YPt (P6_3/mmc) by DFT-PBEsol (remark: without LO-TO splitting) → highest zone-center phonon frequency 185 cm-1
SrHgSi (P6_3/mmc) by BEEF-vdW → formation energy -0.28 eV/atom
Mg2SiGeBi4 (I-4) by DFT-r2SCAN → density 6.054 g/cm³, mean distance to the nearest neighbour 2.746 Å, lattice constant a 6.601 Å, lattice constant c 12.41 Å, mean distance from the Bi site to its 4 nearest neighbours 2.804 Å
V2S3 (R-3c), under 4 GPa by DFT-r2SCAN → lattice constant a 5.619 Å, lattice constant c 16.57 Å, density 4.356 g/cm³, mean distance to the nearest neighbour 2.307 Å, shortest distance from V to its first shell of neighbours 2.307 Å, longest distance from V to its first shell of neighbours 2.364 Å; vs experiment: V2S3 (phase not stated) at ambient pressure: density 4.7 g/cm³ (specific gravity)
InAl3P4 (I-42m) by DD-RSH-CAM → calculated smallest direct gap 2.426 eV
MgCd3SeTe3 (Pm) by MACE-MPA-0 (machine-learned potential) → volume 34.5 Å³/atom
CsPdH3 (P6_3/mmc) by MACE-MPA-0 (machine-learned potential) → elastic constant C44 2.93 GPa, Poisson's ratio (Hill average) 0.336
Al2B5N6P (R3m) by DFT-HSE06 → volume 7.9 Å³/atom
NaAgS (Cmme) by DFT-PBEsol → bulk modulus 30 GPa
Hf3N (P6_322) by DFT-r2SCAN (remark: without LO-TO splitting) → highest zone-center phonon frequency 528 cm-1
Hf2SbS (R3m) by DFT-PBEsol → elastic constant C13 112.1 GPa, elastic constant C33 213.6 GPa, elastic constant C44 89.66 GPa, Drude plasma energy (mean over directions) 4.939 eV, Drude plasma energy (in the basal plane) 4.923 eV, Drude plasma energy (along c) 4.969 eV
CaScCo2Pb2 (P-3m1) by DFT-HSE06 → lowest optical phonon at the zone centre (negative if imaginary) 80.50 cm⁻¹